DFT-r2SCAN run on YCrO4 (I41/amd), (101) surface, ending in O over CrO and 2 O finished: mean of the two principal surface stresses (tension positive) = 0.5 N/m